Calculated properties

When substitutional P on the Se site of freestanding single-layer Janus MoSSe (2H phase) is calculated with HSE06 (remark: such sites, shapes and spins missed their lab check), the d_NN(P–Mo), q = -1 is 2.43 Å and the P Bader charge, charge state -1 is -0.51 e.